Within DFT-r2SCAN, Mn2S3 [R-3c, #167] is found to have a magnetic moment per atom of 0.00 μB per atom.